DFT (r2SCAN) predicts that RbWAsO6 (space group P312, trigonal) has a calculated Eg^dir (with SOC) of 2.33 eV.
DFT (r2SCAN) predicts that Mg5Rh4Au intermetallic (space group P4/mmm, tetragonal) has an ε2^inter(0.5 eV) of 67, an ε2^inter(0.75 eV) of 37, an ε2^inter(1 eV) of 26, an ε2^inter(1.25 eV) of 19, an ε2^inter(1.5 eV) of 19 and an ε2^inter(2 eV) of 14.